With SevenNet-0 (machine-learned potential), we obtain for rhombohedral W2GaC (R-3m) (remark: doubtful: it relaxed to a cell whose proportions differ from the given one's by over 8%) a bulk modulus of 244 GPa.
Calculations on cubic Sc3Ga (Pm-3m) with SevenNet-0 (machine-learned potential) yield a bulk modulus of 70 GPa.
With PET-OMat-S (machine-learned potential), we obtain for monoclinic Sn6Al2PN (C2/m) a bulk modulus of 53 GPa.
With GFN1-xTB (tight binding), we obtain for tetragonal Pt8Cu (I4/mmm) a bulk modulus of 176 GPa.
With PET-OMat-S (machine-learned potential), we obtain for L12 Ni3Fe (Pm-3m) a bulk modulus of 161 GPa.
With GGA-PBEsol, we obtain for Lu2Co2O3Se2 (I4/mmm) (remark: not the ground state) a bulk modulus of 81 GPa.
Calculations on monoclinic W2TiS5Te (Cm) with PET-MAD-S 1.6+D3(BJ) (machine-learned potential) yield a bulk modulus of 42 GPa.
With GFN1-xTB (tight binding), we obtain for SnGe8Si3 (P3m1) a bulk modulus of 69 GPa.
Calculations on ScPtAuCu (Pmmm) with PET-OMat-S (machine-learned potential) yield a bulk modulus of 136 GPa.
Calculations on SrNi2Ga2 (I4/mmm) with SevenNet-0 (machine-learned potential) yield a bulk modulus of 53 GPa.
Calculations on Ta3Nb7 (C2/m) with PET-MAD-S 1.6 (machine-learned potential) yield a bulk modulus of 113 GPa.
Calculations on orthorhombic Cd2Be3S3Se2 (Imm2) with PET-OMAD-S (machine-learned potential) yield a bulk modulus of 72 GPa.
With r2SCAN meta-GGA, we obtain for tetragonal ordered Sr2Zn0.5Cd0.5Pb2OS6 (P-4) a bulk modulus of 41 GPa.
With GGA-PBEsol, we obtain for hexagonal BaPb3O4 (P-62c) a bulk modulus of 33 GPa.
Calculations on cubic Ni2SiSe4 (Fd-3m) with PET-OMat-S (machine-learned potential) yield a bulk modulus of 78 GPa.
With PET-MAD-S 1.6 (machine-learned potential), we obtain for rhombohedral Al5CuSe6S2 (R3m) a bulk modulus of 81 GPa.
With PET-MAD-S 1.6 (machine-learned potential), we obtain for Sr2CN2F2 (P-3m1) a bulk modulus of 69 GPa.
Calculations on pyrite-type iridium oxide with GGA-PBEsol yield a bulk modulus of 328 GPa.
With SevenNet-l3i5 (machine-learned potential), we obtain for Sc3Ni2Si4 (C2/m) a bulk modulus of 128 GPa.
With PET-OMat-S (machine-learned potential), we obtain for tetragonal CrPt4RhP (P4/mmm) a bulk modulus of 192 GPa.
With SevenNet-0 (machine-learned potential), we obtain for tetragonal Rh2HgGa (P42/mmc) a bulk modulus of 155 GPa.
Calculations on trigonal MgLaCo2Sb2 (P-3m1) with GGA-PBEsol yield a bulk modulus of 98 GPa.
With r2SCAN meta-GGA, we obtain for orthorhombic Sc3Hf2TaCo6 (Cmmm) (in the Sc3Hf2TaIr6 lattice) a bulk modulus of 91 GPa.
With SevenNet-0 (machine-learned potential), we obtain for tetragonal FeAlGe (P4/nmm) a bulk modulus of 117 GPa.
With HSE06 hybrid DFT, we obtain for CaAgPb2 (P4/nmm) a bulk modulus of 42 GPa.
With MACE-MPA-0 (machine-learned potential), we obtain for In2Ga3As5 (Imm2) a bulk modulus of 56 GPa.
With MACE-MPA-0 (machine-learned potential), we obtain for orthorhombic Mn2Co3PtNi2 (Pmm2) a bulk modulus of 178 GPa.
Calculations on Heusler TiRu2Ga with GGA-PBEsol yield a bulk modulus of 236 GPa.
With GGA-PBEsol, we obtain for Nb3Ru4Ni (I4/mmm) a bulk modulus of 254 GPa.
With PET-OMat-S (machine-learned potential), we obtain for monoclinic Hf2IrAl5 (C2/m) a bulk modulus of 120 GPa.
Calculations on monoclinic Eu2CN2Cl2 (C2/m) with GGA-PBEsol yield a bulk modulus of 49 GPa.
Calculations on orthorhombic Hf3V (Cmcm) with PET-OMat-S (machine-learned potential) yield a bulk modulus of 105 GPa.